Computed values

Li2Au2Ni in Pmmn, orthorhombic (periodic 2/2 multilayer) was studied in GGA-PBEsol, where its mean distance from Li to its 12 nearest neighbours equals 2.734 Å.